DFT results

SiO₂(101) (α-cristobalite, 4.9 single silanols/nm²), band of the Si-O stretch of OH bonded to Si (mixed with the motion of the slab's own bonds; 5 modes per cell) at the reacting site after the step O-SiMe3* + Si2Cl6 → O-Si(SiCl3)Cl2* + SiMe3Cl (earlier: SiMe3(NMe2) binds at O-H and loses NMe2 as HNMe2; SiCl3 = trichlorosilyl), A_cell = 1.6 nm²
functional: DFT (PBEsol)
remark: not checked against measurements; the product may have lower forms
infrared intensity I⊥ (per cell, field perpendicular to the surface plane): 110 km/mol